Computed values

CF3 on the Ru(0001) surface covered by one monolayer of H occupying fcc threefold hollows, molecular adsorption, coverage 0.99 nm⁻² / r2SCAN+rVV10 (remark: at best metastable, as a reacted form is lower in r2SCAN+rVV10) / closest bonding distance of adsorbate C to surface Ru: 2.14 Å / maximum change in C–F bond length upon adsorption: 0.034 Å